DFT results

BEEF-vdW predicts that orthorhombic Ag3Au3Cu (space group Imm2, No. 44) (remark: doubtful: it includes the strain energy of another functional's geometry) has an energy of mixing ΔE_mix (reference states: Ag6Cu and Au6Cu, both in space group Immm) of -37.70 meV atom⁻¹.